DFT results

Formula, Case, Method, Remark, Increase in s-electron count within the atomic sphere relative to the same atom without the defect
amorphous In-Ga oxide (In:Ga = 1:5), "Ga atom (with a share of the trapped electrons; neighbours O at 1.86, 1.88 and 1.91 Å; nearest metal Ga at 2.38 Å; 1.92 Å from the defect) at an O vacancy holding one H (charge -1; as H on metal; the missing O was bonded to 3 Ga; nearest metals Ga at 1.4 Å, Ga at 1.9 Å, Ga at 2.0 Å, Ga at 3.2 Å and Ga at 3.5 Å)", r2SCAN, "a learned potential made the glass; metals trap two of the electrons, and in HSE06 such forms are almost never as stable as charge +1", 0.13